Calculated properties

SOGGA gives Ni2AuAgPb4 (P2/m) a calculated electronic band gap of 0.00 eV.

r2SCAN+rVV10 predicts that Ti5O (titanium oxide) (C2/c) has a calculated electronic band gap of 0.00 eV.